First-principles data

formula; case; method; average transverse effective charge Z*_T of Sc [e]; average transverse effective charge Z*_T of Zr [e]; average transverse effective charge Z*_T of O [e]
monoclinic (P21/c) ZrO2 with Sc on 12.5% of the cation sites and compensating vacancies on 3.12% of the O sites; clamped to the polar phase's (001) plane at -2% biaxial strain, in its own lowest orientation, one quasi-random Zr28Sc4O62 cell; r2SCAN+rVV10; 3.92; 5.25; -2.62